DFT results

HfZrO4 [P21/m], (010) surface, 7.2 Å film; DFT (PBEsol); γ_surf: 1.1 J/m^2
tetragonal LaC2(001) surface [I4/mmm, tetragonal], film 16.3 angstroms in thickness; WC (remark: doubtful: it includes the strain energy of another functional's geometry); γ_surf: 0.9 J/m^2
Fe(111) surface [Fm-3m, cubic], film 9.8 angstroms in thickness; DFT (PBEsol) (remark: doubtful: the reference from which the result counts may be unsound); γ_surf: 3.1 J/m^2; vs experiment: Fe (phase not stated): mean surface energy 2.1 J/m² (generally measured just below melting point)
cuprite (Cu2O), (111) facet, film 12.2 angstroms in thickness; DFT (r2SCAN); γ_surf: 1.0 J/m^2